Calculations on the (100) surface of PbSn4Se5 [I4/mmm] (8.6 Å film) with HSE yield a CBM depth below vacuum of 3.62 eV.
Calculations on the (010) surface of Al3PAs2 [Cc] (17.9 Å film) with SCAN yield a CBM depth below vacuum of 4.46 eV.
With LDA, we obtain for the (100) surface of ZrO2 [P42/nmc] (9.1 Å film) a CBM depth below vacuum of 2.46 eV. Measurements on ZrO2 (phase not stated) find an electron affinity of 2.5 eV.
Calculations on Br_I in a sheet of magnesium iodide (1 in 24) with GGA-PBEsol yield a CBM depth below vacuum of 2.72 eV.
Calculations on a sheet of SbAsO₄ with HSE06@PBE yield a CBM depth below vacuum of 2.41 eV.
Calculations on the (100) surface of BaLa2Cl8 [C2/m] (12.6 Å film) with GGA-PBEsol yield a CBM depth below vacuum of 3.47 eV.
With GGA-PBE, we obtain for the (112̄0) surface plane of trigonal Si₃CGe₂ [P3m1, trigonal] (3.6 Å film) a CBM depth below vacuum of 4.35 eV.
Calculations on the (100) surface plane of orthorhombic ordered In₀.₅Ga₀.₅P [Pmn2₁, orthorhombic] (8.0 Å film) with LDA yield a CBM depth below vacuum of 3.98 eV.